DFT results

Task: estimate the PBE result for the (100) surface of Sc5AlN6 (C2/m) (9.4 Å film).
Answer: CBM depth below vacuum 2.6 eV

Task: estimate the revPBE result for the (001) PtS₂ surface (Pnnm) (7.4 Å thick film).
Answer: theoretical Eg 0.9 eV
Experiment gives bulk PtS2 (P-3m1) a band gap of 0.95 eV (layer-type structure).

Task: estimate the HSE06 result for Na₃Sc₃Ag₆As₄P₂ (P321) (remark: doubtful: the step to a band edge, which was taken from another method's bands, may not hold here).
Answer: theoretical energy of the lowest unoccupied state relative to the highest occupied state 0.000 eV

Task: estimate the PBE result for the (010) α-CaH₂ surface (7.1 Å thick film).
Answer: specific surface energy 0.6 J/m2

Task: estimate the PBE result for a neutral Sn-on-S antisite in a sheet of SnS2 (36-atom cell) (remark: doubtful).
Answer: CBM depth below vacuum 4.9 eV

Q: What does PBE0@PBE give for an isolated sheet of Sb₂SeS₂?
A: The theoretical Eg is 1.8 eV.

Q: What does r2SCAN+D3(BJ) give for neutral Vac_Ga in ordered In₀.₅Ga₀.₅Se (P3̄m1) (32 atoms per supercell)?
A: The theoretical largest Eg near the Fermi energy is 0.608 eV and the theoretical energy of the lowest unoccupied state relative to the highest occupied state is 0.000 eV.

Q: What does HSE06 give for the (11-20) surface of GaAlAsSb (P3m1) (6.3 Å film)?
A: The theoretical Eg is 1.2 eV.

Q: What does PBEsol give for ZrTaSiGe (Pmmm) (remark: doubtful: it includes the strain energy of another functional's geometry)?
A: The mixing energy relative to Zr₂SiGe and Ta₂SiGe in the Pmmm structure is 24.31 meV per atom.

Task: estimate the PBE result for P_S (next to 3 Cd and 1 Mg) in ordered Mg₀.₅Cd₀.₅S (P3m1) (1 out of 18).
Answer: total spin moment per cell 1 μ_B and largest local magnetic moment (spin contribution) 0.272 μ_B

Q: What does PBE+D3(BJ) give for 1T-SnSSe?
A: The cell parameter a is 3.754 angstrom, the cell length c is 5.909 angstrom, the density is 5.291 g/cm³, the ⟨dNN⟩ is 2.643 angstrom and the mean interlayer distance is 5.909 angstrom.

Task: estimate the PBE result for neutral Vac_Mg (site 2 of 2) in ordered Mg₀.₆Zn₀.₄O (R3̄m) (40 atoms per supercell).
Answer: total spin moment per cell 2 μ_B and largest local magnetic moment (spin contribution) 0.213 μ_B

Q: What does vdW-DF2 give for the (010) TiNbSi₂ surface (Immm) (8.9 Å thick film)?
A: The work function φ is 3.7 eV.

Task: estimate the PBE result for SrNbO₃ (P4/mbm).
Answer: density of electronic states g(E) within roughly 0.4 eV on either side of the Fermi level 0.240 states/eV per atom

Task: estimate the PBE0@PBE result for SnO (Pmn2₁).
Answer: theoretical Eg 2.7 eV
In the lab, SnO (P4/nmm) shows a band gap of 0.7 eV.

Task: estimate the PBE result for neutral Vac_O in MgO (R3̄m) ((111) biaxial strain ε = -2.4%, 32-atom cell, Mg-rich limit).
Answer: defect formation enthalpy ΔHf 1.3 eV